First-principles data

1. amorphous InGaZnO4 of low density (4.75 g/cm³), O atom (bonded to 2 Ga and 1 Zn; 3.77 Å from the defect) at an O vacancy (charge +2; the missing O was bonded to 1 In, 1 Ga and 1 Zn; nearest metals Zn at 2.0 Å, In at 2.3 Å, Ga at 2.9 Å, Zn at 3.2 Å and Ga at 3.3 Å): LAK on r2SCAN geometries (remark: such values missed their lab check; a learned potential made the glass) quadrupole coupling C_Q of ¹⁷O 5.17 MHz